First-principles data

According to r2SCAN+rVV10, Ba4Sr12LaAsS16 (P-1, No. 2) has a modulus of rigidity (G) of 33 GPa and a Young's modulus E of 83 GPa.

At the r2SCAN level, ReAl2 (Immm) (no spin) shows a modulus of rigidity (G) of 108 GPa and a Young's modulus E of 272 GPa.